First-principles data

We ran DFT (PBEsol) on 2H-LiS₂Ta (-1% strain applied along the [1-100] axis) and found that its hole mass (harmonic mean over directions) is 0.620 m_e, its energy relative to the unstrained cell is 1.038 meV/atom and its uniaxial stress, positive in tension is -1.985 GPa. We ran LDA (VWN) on SSe₂Y₂ [R3m] and found that its hole mass (harmonic mean over directions) is 0.965 m_e. When carbon diselenide [R-3m] is calculated with r2SCAN+D3(BJ), the hole mass (harmonic mean over directions) is 0.762 m_e, the elastic constant C11 is 9.93 GPa, the elastic constant C12 is 6.28 GPa, the elastic constant C13 is 0.14 GPa and the elastic constant C33 is 26.33 GPa. We ran HSEsol on C18H12N2O2 [C2] (remark: doubtful) and found that its hole mass (harmonic mean over directions) is 4.351 m_e. We ran rVV10 on C₈H₁₆N₂O₈S₂ [P-1] (under 1.5 GPa) (remark: doubtful) and found that its hole mass (harmonic mean over directions) is 7.018 m_e. We ran r2SCAN meta-GGA on BCuS₂ [P2₁] (-0.75% strain applied along the [001] axis) and found that its hole mass (harmonic mean over directions) is 1.371 m_e, its energy relative to the unstrained cell is 0.383 meV/atom and its uniaxial stress, positive in tension is -0.950 GPa. When C₂₀H₁₈ [C2] is calculated with HLE16, the hole mass (harmonic mean over directions) is 5.087 m_e. We ran MS-PBEl on CdMgSe₆Zn₄ [P3m1] (ε = -2.25% along [1-100], all other strain components zero) and found that its hole mass (harmonic mean over directions) is 0.428 m_e. When F₆ITl [R-3m] is calculated with WC, the hole mass (harmonic mean over directions) is 4.553 m_e. We ran LDA+U on MnC₁₈N₅H₁₆O₄ [P-1] (+3% strain applied along the [001] axis) (remark: doubtful) and found that its hole mass (harmonic mean over directions) is 2.178 m_e. We ran TM on carbon dioxide [P4₂/mnm] (remark: doubtful) and found that its hole mass (harmonic mean over directions) is 3.020 m_e. When BaHfAs2O8 [C2/m] is calculated with HSE06 hybrid DFT (remark: doubtful), the hole mass (harmonic mean over directions) is 3.669 m_e. When BaO₃Sb [C2/m] (ε = +2.25% along [001], all other strain components zero) is calculated with HSE06 hybrid DFT (remark: doubtful), the hole mass (harmonic mean over directions) is 0.619 m_e. When Bi₂CsMg₄Sb [P4/mmm] is calculated with r2SCAN meta-GGA, the hole mass (harmonic mean over directions) is 0.326 m_e, the shear modulus (Hill average) is 15.91 GPa, the Young's modulus (Hill average) is 38.83 GPa, the elastic constant C11 is 61.66 GPa and the elastic constant C12 is 9.12 GPa. We ran TASK on SnTe₄Y₂ [Cm] (under 1.5 GPa) and found that its hole mass (harmonic mean over directions) is 0.637 m_e. When C₆H₆GaIO₂ [P-1] is calculated with r2SCAN+D3(BJ) (remark: doubtful), the hole mass (harmonic mean over directions) is 3.039 m_e. When GeLi₂S₄Sn [Cm] is calculated with DFT (PBEsol) (remark: doubtful), the hole mass (harmonic mean over directions) is 0.795 m_e. When KAlSe2 [I4/mcm] is calculated with r2SCAN meta-GGA (remark: doubtful), the hole mass (harmonic mean over directions) is 1.203 m_e. We ran HLE17 on H₂O₆P₂Zr [P-3m1] (under biaxial strain of -1.6% in the (0001) plane) (remark: doubtful) and found that its hole mass (harmonic mean over directions) is 2.288 m_e. When zinc-blende aluminum antimonide is calculated with AM05, the hole mass (harmonic mean over directions) is 0.174 m_e. When it is measured, the hole mass is 0.4 m_e. When Li₂MgNa₂Te₄Zn [Cm] (+3.6% strain applied along the [010] axis) is calculated with BLYP, the hole mass (harmonic mean over directions) is 0.567 m_e. When wurtzite-derived N₃PZn₂ (ε = +2.4% along [100], all other strain components zero) is calculated with GLLB-SC (remark: doubtful), the hole mass (harmonic mean over directions) is 0.931 m_e. When Lu2S3 [Pnma] is calculated with DFT (PBEsol), the hole mass (harmonic mean over directions) is 0.527 m_e. We ran r2SCAN+D3(BJ) on BiSbSe₂Te [P3m1] and found that its hole mass (harmonic mean over directions) is 0.648 m_e, its shear modulus (Hill average) is 16.07 GPa, its Young's modulus (Hill average) is 41.40 GPa, its elastic constant C11 is 76.16 GPa and its elastic constant C12 is 24.70 GPa.